Calculated properties

Within r2SCAN+rVV10, CsHgCl3 (P4/mbm) is found to have a mass per unit volume of 4.85 g/cm^3, an energy relative to the most stable decomposition products of -8 meV atom⁻¹ and an E<sub>coh</sub> of 2.59 eV/atom.